First-principles data

Cd2GeSe4 (I-4); GGA-PBEsol; hole mass (harmonic mean over directions): 0.230 m_e; energy relative to the Aem2 structure: -59.72 meV/atom
Cd3Pb3S2Se4 (P-3m1); r²SCAN; hole mass (harmonic mean over directions): 0.351 m_e; shear modulus (Hill average): 28.46 GPa; Young's modulus (Hill average): 74.16 GPa; elastic constant C11: 97.31 GPa; elastic constant C12: 43.77 GPa
MgCu2I4 (I-42m); GFN1-xTB (tight binding); hole mass (harmonic mean over directions): 1.088 m_e; shear modulus (Hill average): 10.74 GPa; Young's modulus (Hill average): 27.30 GPa; elastic constant C11: 28.38 GPa; elastic constant C12: 16.73 GPa
C15H10Se2 (P-1); r²SCAN; hole mass (harmonic mean over directions): 5.159 m_e
C6H12N3OP (R3m), 4 GPa; MS1; hole mass (harmonic mean over directions): 1.907 m_e
Bi2OS2 (P4/nmm), 2 GPa; r2SCAN+D3(BJ); hole mass (harmonic mean over directions): 0.178 m_e
C8H8O2S2 (P-1); r2SCAN+D3(BJ) (remark: doubtful); hole mass (harmonic mean over directions): 3.114 m_e
Mg2CdZnTe4 (I-42m); SCAN+rVV10; hole mass (harmonic mean over directions): 0.355 m_e
As2KMg4P (P4/mmm), 4 GPa; GLLB-SC (remark: doubtful); hole mass (harmonic mean over directions): 0.612 m_e
Br4CdNa2 (Cmmm), uniaxially strained by -2.25% along [001]; GGA-PBEsol (remark: doubtful); hole mass (harmonic mean over directions): 1.478 m_e
C7H6ClN3O4S2 (P1); HSE06+D3 (remark: doubtful); hole mass (harmonic mean over directions): 5.756 m_e
CuNOTh (P4/nmm); LAK; hole mass (harmonic mean over directions): 0.550 m_e
CCsN (Pmmn); GGA-PBEsol (remark: doubtful); hole mass (harmonic mean over directions): 2.019 m_e
chalcopyrite BCuSe2, 12 GPa; r²SCAN; hole mass (harmonic mean over directions): 0.360 m_e
FePSe (P2_1/c), +1.5% strain along [001], no Poisson relaxation; GGA-PBEsol (remark: doubtful: the gap is so narrow that the bands may be inverted); hole mass (harmonic mean over directions): 0.926 m_e
OS2Y2 (P4/nmm); HISS (remark: doubtful); hole mass (harmonic mean over directions): 0.989 m_e